Calculated properties

| crystal | space group | method | remark | energy of mixing from HfSe2 and HfTe2 in the R-3m structure [meV/atom] |
|---|---|---|---|---|
| Hf2Te3Se | Pm | GAM | doubtful: it includes the strain energy of another functional's geometry | 1.726 |